DFT results

| crystal | symmetry | case | theory | result |
|---|---|---|---|---|
| mercury tungstate (HgWO4) | C2/c, monoclinic | at T = 600 K | r2SCAN meta-GGA | cubic-to-harmonic force ratio in percent at classical thermal displacements 21; Γ_4ph as a percentage of Γ_total for heat-carrying phonons 26; wave-like tunneling share of κ_L in percent 20 |
| Al2Zn3Se6 | R3, rhombohedral | electrons in the conduction band | r2SCAN + spin-orbit coupling | thermopower at 300 K for a doping level of 1e+18 cm⁻³ -272 μV/K; thermopower at 300 K for a doping level of 1e+19 cm⁻³ -106 μV/K; thermopower at 300 K for a doping level of 1e+20 cm⁻³ -28 μV/K |
| InScAg2S4 | I-4, tetragonal | at T = 300 K | r2SCAN meta-GGA | cubic-to-harmonic force ratio in percent at classical thermal displacements 24; Γ_4ph as a percentage of Γ_total for heat-carrying phonons 37; wave-like tunneling share of κ_L in percent 19 |
| CdHg2Te3 | Cc, monoclinic | - | HSE06 + spin-orbit coupling | Seebeck coefficient S of the undoped material at 300 K -246 μV/K; Seebeck coefficient S of the undoped material at 600 K -136 μV/K; Seebeck coefficient S of the undoped material at 900 K -103 μV/K |